First-principles data

ordered Ge0.5Si0.5O2 (space group #152) by DFT-r2SCAN -> G-modulus 35 GPa, Young's modulus E 83 GPa
O8 Pb2 Te3 (space group #63) by DFT-r2SCAN -> G-modulus 24 GPa, Young's modulus E 60 GPa
Cu8 O24 Sn1 Sr15 (space group #1) by r²SCAN+U -> G-modulus 55 GPa, Young's modulus E 141 GPa
NdZnPO (space group R-3m) by r²SCAN+rVV10 -> G-modulus 58 GPa, Young's modulus E 148 GPa
Al1 Ge1 Te3 (space group #162) by r²SCAN+D4 -> G-modulus 16 GPa, Young's modulus E 39 GPa
Al3 Ni1 Ru2 (space group #65) by DFT-r2SCAN -> G-modulus 127 GPa, Young's modulus E 316 GPa
As1 Co1 Nb1 (space group #62) by DFT-r2SCAN -> G-modulus 97 GPa, Young's modulus E 253 GPa
Mg1 S1 Te1 Zn1 (space group #156) by r²SCAN+rVV10 -> G-modulus 21 GPa, Young's modulus E 55 GPa
CoAl15Sn8O32 (space group P1) by DFT-r2SCAN -> G-modulus 29 GPa, Young's modulus E 74 GPa
C16 Sr1 Ta8 Ti7 (space group #2) by DFT-PBEsol -> G-modulus 199 GPa, Young's modulus E 483 GPa
Al2 N4 Si1 Zn1 (space group #121) by r²SCAN+rVV10 -> G-modulus 130 GPa, Young's modulus E 324 GPa
K3AuSn4 (space group Pmmn) by DFT-r2SCAN -> G-modulus 8 GPa, Young's modulus E 22 GPa
Al9 Rh4 Sc11 (space group #65) by DFT-r2SCAN -> G-modulus 52 GPa, Young's modulus E 132 GPa
Co (space group Im-3m) by DFT-r2SCAN -> G-modulus 104 GPa, Young's modulus E 269 GPa; vs measured: Co (P63/mmc): shear modulus 75 GPa; Co (hcp, P63/mmc): Young's modulus 207 GPa
Ga4 O7 Sn1 (space group #31) by DFT-r2SCAN -> G-modulus 26 GPa, Young's modulus E 64 GPa
Ca1 Ni1 Sr1 (space group #11) by r²SCAN+rVV10 -> G-modulus 9 GPa, Young's modulus E 24 GPa